Calculated properties

Fe3AlInSi3 in P-1 was studied in evGW0@r2SCAN, where its computed band gap equals 0.84 eV.
Within evGW0@r2SCAN, rhombohedral PNi2GaO6 in R3, rhombohedral is found to have a computed smallest direct gap of 4.014 eV.
MgInCl5 in Immm was studied in SevenNet-l3i5 (machine-learned potential), where its formation energy equals -1.29 eV/atom.
Within PBEsol, tetragonal RbK2P in P4/mmm, tetragonal (P4/mmm order with 67% unlike pairs) is found to have a density of states within about 0.4 eV of the Fermi level of 0.414 states/eV per atom, a highest zone-centre vibration of the computed cell of 165.5 cm⁻¹ and an energy relative to the Fm-3m order of 206.9 meV/atom.